{"formula": "low-cristobalite SiO2(101) with 4.9 single silanol groups per square nanometre", "case": "reaction O-VO(OiPr)2* + H2O + H2O → O-VO(OH)(OiPr)* + iPrOH + H2O (co-reactant's ligand exchange; following O-H* + VO(OiPr)3 → O-VO(OiPr)2* + iPrOH; the grafted V is bonded to one O of the surface), surface supercell of 1.63 nm²", "xc": "rev-vdW-DF2//r²SCAN+rVV10", "remark": "r2SCAN+rVV10 missed its lab check on barriers; a higher saddle may lie on the way", "Ea from the adsorbed state [eV]": 0.83, "energy of the transition state above the separated reactants [eV]": -0.45, "ΔE‡_rev (adsorbed products) [eV]": 0.24, "overall kinetic barrier for reaction and desorption (largest cumulative climb between any state and a later one) [eV]": 1.69}